- GaSb (F-43m), interstitial Be at the Sb core of the 30° Shockley partial, Burgers vector 1/6⟨112⟩, line along ⟨110⟩, glide plane (111), core structure: glide set, with its core atoms paired along the line, one defect per 17.3 Å of line: HSE06 on r²SCAN geometries (remark: the same calculation in r2SCAN missed its lab check in Si; an electronic state is unsure) defect–dislocation binding energy at E_F = E_V + 0.1 eV, positive for attraction 0.72 eV, defect–dislocation binding energy at E_F = E_V + 0.65 eV, positive for attraction 0.84 eV
- 3C-SiC (F-43m), Cu on Si's site, 3C polytype, charge 0, spin 3/2, about Td symmetry, nucleus: Si with 4 C at 1.88 to 1.89 Å, 6.17 Å from the atom with the most spin, mean of 12 alike: DD-PBE0 on HSE06 geometries (remark: the isotropic part lacks core polarization) A_iso(²⁹Si) -0.27 MHz, axial component b of the ²⁹Si hyperfine tensor (A∥ = a + 2b) -0.29 MHz
- (0001) face of bare ruthenium, ordered monolayer of the phosphonic acid C12H27O3P (R-PO(OH)2 → RPO3H* + ½ H2, R = dodecyl), Γ = 3.17 molecules nm⁻², 1/cell: rev-vdW-DF2 (remark: this kind of calculation missed its lab check; such changes were mostly too negative) work function shift ΔΦ on coating -2.08 eV
- rutile tin dioxide (P42/mnm), Cd-on-Sn substitution (Cd_Sn), charge 0, spin 1, about D2h symmetry, nucleus: Sn with 6 O at 2.06 to 2.07 Å, 4.21 Å from the atom with the most spin, mean of 8 alike: r²SCAN on HSE06 geometries (remark: the isotropic part lacks core polarization) Fermi contact term of the ¹¹⁹Sn hyperfine interaction 11.9 MHz, anisotropic ¹¹⁹Sn hyperfine coupling constant b (A∥ = a + 2b) -0.22 MHz
- wurtzite AlN (P63mc), Mg on Al's site next to S on N's site, charge +1, spin 1/2, about Cs symmetry, nucleus: S with 3 Al at 2.19 to 2.22 Å and 1 Mg at 2.35 Å, part of the defect, 3.16 Å from the atom with the most spin: DD-PBE0 on HSE06 geometries (remark: the sign means little, as η is near 1) ³³S NQCC -3.76 MHz
- splitting of adsorbed CH3O into adsorbed HCHO and one hydrogen adatom on the nitrogen-terminated (10-11) plane of epsilon-phase TaN: RPBE//rev-vdW-DF2 transition-state energy relative to the adsorbed reactant 1.14 eV
- gas-phase reaction AlH(CH3)2 + CH3CH2OH → AlH(CH3CH2O)(CH3) + CH4: CCSD(T)//ωB97X-D3(BJ) (remark: the same calculation in ωB97M-V missed its lab check on activation energies) enthalpy barrier at 298 K with respect to the free reactants on the singlet potential energy surface -21.4 kJ mol⁻¹
- sapphire (aluminum oxide), Tc-on-Al substitution (Tc_Al), charge 0, spin 1, about C1 symmetry, nucleus: O with 3 Al at 1.83 to 1.98 Å and 1 Tc at 2.00 Å, 2.0 Å from the atom with the most spin: PBEsol on HSE06 geometries ¹⁷O isotropic hyperfine coupling constant 0.44 MHz, electron–nuclear dipolar coupling constant T for ¹⁷O (A∥ = A_iso + 2T) 3.34 MHz, ¹⁷O nuclear quadrupole coupling e²Qq/h 2.58 MHz, spin density integrated over the atom's Voronoi cell 0.097 electrons
- subsurface interstitial O under the Si-terminated C49-TiSi2(021) surface, axes a < c < b, 1.2 O atoms/nm², most stable site up to 2.37 Å deep: RPBE on rescaled rev-vdW-DF2 geometries (remark: the same calculation in rev-vdW-DF2 missed its lab check on pure metals; the real surface would probably be partly covered by its own adatoms; metastable, as a structure with a displaced host atom lies lower) absorption energy (O referenced to gas-phase H2O − H2, negative = exothermic) 1.47 eV, energy with respect to surface-adsorbed O 2.38 eV
- nickel monosilicide (Pnma), Al–C complex, with Al substituting for Si and C sitting off-center in the Ni vacancy,, MnP-type structure, 96-site supercell: RPBE on rescaled r²SCAN geometries (remark: not checked against measurements; may include binding to the vacancy beside C; the interaction reaches far, so further shells and periodic images may matter) E_b of the most stable configuration found (E_b > 0 for attraction) 0.257 eV
- monoclinic (P21/c) Hf0.5Zr0.5O2 with Al on 6.25% of cation sites and Cl on 3.12% of anion sites, 0 GPa, Hf15Zr15Al2O62Cl2 quasirandom supercell, single configuration: r2SCAN average clamped static dielectric constant 18.9, smallest principal component of the clamped static dielectric tensor 16.2, intermediate principal static κ at fixed strain 19.5, highest principal static relative permittivity at constant strain 21.1
- clean (111) surface of iridium, I atom (bonded to Ti, and to 2 Ir of the surface; one of 2 alike) of intact adsorbed TiI4, coverage 0.98 × 10¹⁴ cm⁻²: RPBE ΔSCF on r²SCAN+rVV10 geometries (remark: its lab check passed, but had no case like this; partly dissociated, with a bond stretched by over 18%; at best metastable, as a reacted form is lower) I 3d5/2 core-level binding energy (CLBE, Fermi-level reference, aligned to one measured peak) 619.73 eV